{"compound": "monoclinic Ag2MgGeSe4", "space_group": "Pc, no. 7", "method": "r²SCANh", "formation energy [eV/atom]": -0.59}
{"compound": "orthorhombic Dy5Sb2", "space_group": "Cmcm, no. 63", "system": "(131) face", "method": "r²SCAN+rVV10", "work function [eV]": 3.43}
{"compound": "monoclinic Ti10O13", "space_group": "C2/m, no. 12", "system": "(40-3) face", "method": "r²SCAN", "surface energy [J/m2]": 1.21}
{"compound": "TbAl2Ge2", "space_group": "P-3m1", "method": "vdW-DF-cx", "remark": "4f moments left out", "net magnetic moment [μB/atom]": 0.00}
{"compound": "rock salt BaO", "space_group": "Fm-3m, no. 225", "method": "AMSET (on r²SCAN's bands)", "mobility of electrons in the photodiode [cm²/(V s)]": 28.6, "mobility of holes in the photodiode [cm²/(V s)]": 8.1}
{"compound": "tetragonal CuCr2O4", "space_group": "I4_1/amd, no. 141", "system": "temperature: 300, mass of: Cu, mass: 16.0", "method": "Boltzmann equation in r²SCAN+U, with Cu's mass set to 16", "remark": "without scattering by spins", "lattice thermal conductivity along b at 300 K by the Boltzmann equation in r2SCAN+U, with one element's mass changed [W/(m K)]": 11.79, "lattice thermal conductivity along c at 300 K by the Boltzmann equation in r2SCAN+U, with one element's mass changed [W/(m K)]": 10.11}
{"compound": "rhombohedral TbAg3Te3", "space_group": "R-3, no. 148", "system": "(2-1-13) face", "method": "r²SCAN+rVV10", "remark": "4f levels left out", "ionization energy [eV]": 5.11}
{"compound": "rhombohedral GdCrF6", "space_group": "R-3, no. 148", "method": "r²SCAN+U", "formation energy [eV/atom]": -3.68}
{"compound": "monoclinic Be2Sn2As3P", "space_group": "C2, no. 5", "system": "(111) face", "method": "r²SCAN+rVV10", "remark": "may be polar", "surface energy [J/m2]": 1.04}
{"compound": "orthorhombic Ca2MoO4", "space_group": "Pbam, no. 55", "method": "HSE06", "computed least direct gap [eV]": 1.92, "density [g/cm³]": 4.51, "energy above competing phases [meV/atom]": 35}
{"compound": "Fe2Co4GaSi", "space_group": "R-3m", "method": "r²SCAN+DMFT at 600 K with a fixed double counting, paramagnetic, with an assumed rate for phonons", "resistivity at 600 K by DMFT [μΩ cm]": 184, "Seebeck coefficient at 600 K by DMFT [μV/K]": -32.3}
{"compound": "CuZn2InS4", "space_group": "Pmn21", "system": "(010) surface", "method": "r²SCAN", "surface energy [J/m2]": 0.48}
{"compound": "orthorhombic Pb3SnTe4", "space_group": "Cmmm, no. 65", "method": "r²SCAN+rVV10", "density [g/cm³]": 7.73, "energy above competing phases [meV/atom]": 4, "cohesive energy [eV/atom]": 3.28}
{"compound": "rhombohedral Pt3Au2", "space_group": "R-3m, no. 166", "method": "r²SCAN", "bulk modulus [GPa]": 221}
{"compound": "Ag2BeGeS4", "space_group": "I-4", "method": "r²SCAN", "shear modulus [GPa]": 22, "Young's modulus [GPa]": 60}
{"compound": "pyrochlore Bi2Sn2O7", "space_group": "Fd-3m, no. 227", "method": "HSE06, of the electrons alone, at long wavelengths", "birefringence": 0.000, "refractive index": 2.256}
{"compound": "triclinic Er2CuGe4O12", "space_group": "P-1, no. 2", "method": "Boltzmann equation in r²SCAN", "share of the lattice thermal conductivity that is tunnelling between modes at 300 K by the Boltzmann equation in r2SCAN [%]": 8.50, "mean width of the phonons, as a share of their frequency, at 300 K by the Boltzmann equation in r2SCAN [%]": 1.96}
{"compound": "Cd4Se3S", "space_group": "I-42m", "system": "(103) surface", "method": "r²SCAN+rVV10", "surface energy [J/m2]": 0.66}
{"compound": "rhombohedral InSiS3", "space_group": "R-3, no. 148", "method": "HSE06", "computed band gap [eV]": 2.26}
{"compound": "inverse spinel Mg2SnO4", "space_group": "Imma", "method": "ensemble Monte Carlo (on r²SCAN's valleys corrected by HSE06)", "fall of the electrons' velocity between the field of its maximum and twice that field [%]": 26, "maximum drift velocity of electrons [10⁷ cm/s]": 2.47, "field at which electrons reach 90% of their maximum velocity [kV/cm]": 440, "electron mobility along the field by Monte Carlo [cm²/(V s)]": 280, "field at the electrons' peak velocity [kV/cm]": 600, "mean energy of electrons at 300 kV/cm [eV]": 0.100}
{"compound": "orthorhombic Co13Ga3", "space_group": "Amm2, no. 38", "method": "r²SCAN", "density [g/cm³]": 8.92, "energy above competing phases [meV/atom]": 49, "cohesive energy [eV/atom]": 4.39, "states at Fermi level [per eV per atom]": 0.46}
{"compound": "rhombohedral Ni4Sb3Te5", "space_group": "R3, no. 146", "method": "derived from Eliashberg theory (on r²SCAN's linear response, with PBEsol's spin-orbit correction)", "depairing current density without defects [MA/cm²]": 0.84}
{"compound": "orthorhombic ordered Ba0.5Ca0.5Sn", "space_group": "Cmcm, no. 63", "method": "r²SCAN", "shear modulus [GPa]": 23, "Young's modulus [GPa]": 57}
{"compound": "orthorhombic ZrCu7Al5", "space_group": "Imm2, no. 44", "method": "r²SCAN", "shear modulus [GPa]": 86, "Young's modulus [GPa]": 214}